Calculated properties

We ran r2SCAN on W on the Ti site in cubic Ti3AuH3 (Pm-3n, no. 223) (1 in every 12 substituted) and found that its substitution energy is 1.77 eV.

We ran PBEsol on a neutral Se vacancy (site 2 of 2) in Y8C3Se4O (R-3m) (32-atom cell, from the pure elements) and found that its formation energy is 4.05 eV.

We ran HISS on a (001)-oriented surface of tetragonal VOF (P41212, no. 92) (12.1 Å slab) and found that its ionization energy is 6.17 eV.

We ran HSE06 on I on the Se site in cubic MgHg3Se4 (P-43m, no. 215) (1 in every 16 substituted) (remark: doubtful: it includes the strain energy of another functional's geometry) and found that its substitution energy is 0.71 eV.

When orthorhombic Sc2GaAl2N5 (Imm2, no. 44) is calculated with HSE06, the computed maximum bandgap in the neighbourhood of the Fermi energy is 3.585 eV and the computed energy gap between occupied and unoccupied states is 3.585 eV.

We ran HSE06 on tetragonal SrMg2PtGe (I4mm, no. 107) and found that its electronic density of states near the Fermi level (within about 0.2 eV) is 0.327 states/eV per atom.

We ran GAM on P on the As site (site 1 of 3) in orthorhombic Ba2AuCu3As4 (C222, no. 21) (1 in every 12 substituted) and found that its electronic density of states near the Fermi level (within about 0.4 eV) is 0.371 states/eV per atom.

When a (100)-oriented surface of tetragonal CaWO4 (I41/amd, no. 141) (3.7 Å slab) is calculated with r2SCAN+rVV10, the computed min. direct gap is 5.164 eV.

We ran r2SCAN on a neutral Zn-site vacancy (site 1 of 4) in monoclinic Zr3PdZn8 (Cm, no. 8) (periodic cell with 36 atoms) and found that its average nearest-neighbor outward relaxation at the defect site is -0.080 angstrom and its largest displacement magnitude among host-lattice atoms is 0.100 angstrom.

We ran revTPSS on a neutral Te-site vacancy (site 1 of 2) in hexagonal CaMo6Te6 (P-6, no. 174) (26-atom cell, chemical potentials of the pure elements) (remark: doubtful: it includes the strain energy of another functional's geometry) and found that its formation energy is 2.76 eV.

When a film, in (110) orientation, of Fe5CoNi4 (~8 Å thick ({310} of the parent tetragonal lattice)) is calculated with PBEsol, the vacuum work function is 4.32 eV.

When trigonal SnAu2InBi (P3m1, no. 156) is calculated with vdW-DF3-opt2, the electronic density of states near the Fermi level (within about 0.4 eV) is 0.424 states/eV per atom.